Calculated properties

When PSeBr [P21/c] is calculated with HSE06, the theoretical band gap is 2.6 eV.
We ran r2SCAN+rVV10 on CuAu-ordered Ga0.5Al0.5As and found that its theoretical band gap is 1.5 eV.
When ZnC2PH6F [P21/c] is calculated with HSE06, the theoretical band gap is 4.0 eV.
We ran HSE06 on Li7O2BrCl2 [I4/mmm] and found that its theoretical band gap is 6.3 eV.
When Pd3V2S8 [Pbam] is calculated with HSE06, the theoretical band gap is 1.0 eV.
We ran G0W0 with spin-orbit coupling on Li2MgSnTe4 [I-42m] and found that its theoretical band gap is 2.1 eV.
When SrPbO2 [P21/m] is calculated with G0W0 with spin-orbit coupling, the theoretical band gap is 3.5 eV.
When Ba2CaSb2 [P-3m1] is calculated with HSE06, the theoretical band gap is 0.7 eV.
We ran HSE06 on Rb2MgSiO4 [I-4] and found that its theoretical band gap is 5.6 eV.
When KSb(PO4)2 [R-3] is calculated with HSE06, the theoretical band gap is 5.2 eV.
We ran r2SCAN+rVV10 on CsCu3NiTe3 [Pmm2] and found that its theoretical band gap is 0.0 eV.
When Cs3TaTe4 [I-43m] is calculated with HSE06 with spin-orbit coupling, the theoretical band gap is 2.0 eV.
We ran HSE06+D3 on ZrSe2S [P21/m] and found that its theoretical band gap is 1.1 eV.
When K2Nb2WO9 [P3m1] is calculated with HSE06, the theoretical band gap is 3.5 eV.
We ran HSE06 on Tl2ZrSnS4 [C2/c] and found that its theoretical band gap is 1.3 eV.
When RbTlP2Se6 [Imm2] is calculated with HSE06, the theoretical band gap is 1.6 eV.
When GaSbSe [P3m1] is calculated with HSE06, the theoretical band gap is 0.4 eV.
When BN (P63/mmc) is measured, the band gap is 6.1 eV (h-BN). When h-boron nitride is calculated with DD-r2SCANH, the theoretical band gap is 6.7 eV.
We ran r2SCAN+rVV10 on Li2Se2 (lithium diselenide) [P63/mmc] and found that its theoretical band gap is 0.4 eV.
Experimentally, ThPb3 (Pm-3m) has a band gap of 0 eV (AuCu3 type, a metal, no gap). When ThPb3 [Pm-3m] is calculated with r2SCAN, the theoretical band gap is 0.0 eV.
We ran HSE06 on NaBiTe2 [R-3m] and found that its theoretical band gap is 1.6 eV.
When NaBi(IO3)4 [Cc] is calculated with HSE06, the theoretical band gap is 4.4 eV.
When Ba2ZnSi [P63/mmc] is calculated with r2SCAN, the theoretical band gap is 0.0 eV.
When KPO3 (potassium metaphosphate) [P21/c] is calculated with r2SCAN, the theoretical band gap is 6.2 eV.
When SiC (6H) is measured, the band gap is 3.0 eV (indirect, approximate). We ran HSE06 on SiC [P63/mmc] and found that its theoretical band gap is 1.7 eV.
When TlC2O2 [C2/m] is calculated with DD-r2SCANH with spin-orbit coupling, the theoretical band gap is 4.0 eV.
When CdGeN2 (cadmium germanium nitride) [Pca21] (start: r²SCAN) is calculated with GW (G0W0 from r2SCAN), the theoretical band gap is 2.2 eV.
When BiTaOF6 [P21/m] is calculated with HSE06, the theoretical band gap is 6.0 eV.
When CsLaF4 [P4/mmm] is calculated with HSE06, the theoretical band gap is 8.1 eV.
When Mg2GeO4 (spinel, Fd-3m) is measured, the optical gap is 5.1 eV (film, spectroscopic ellipsometry). We ran HSE06 on Mg2GeO4 [P4122] and found that its theoretical band gap is 5.7 eV.
When CsGaF3 [P-3m1] is calculated with r2SCAN, the theoretical band gap is 5.5 eV.
We ran HSE06 on beta-strontium cyanamide and found that its theoretical band gap is 4.4 eV.